Calculated properties

crystal	space group	method	result
CsRb2Ag3Sb2	R-3m	the study of doping limits (r2SCAN+rVV10, against HSE06's band edges)	n-type doping limit below the conduction-band bottom -0.23 eV; p-type doping limit above the valence-band top -0.38 eV; lower doping limit -0.38 eV
rhombohedral Ba3O4Zn(11-20)	R-3c, #167	DFT (r2SCAN)	surface energy 0.75 J/m²
monoclinic IPtSb(10-1)	P21/m, #11	r2SCAN+rVV10	surface energy 0.21 J/m²
Sb2SeS2	R-3m	r2SCAN+D4	volume 25.5 Å³ per atom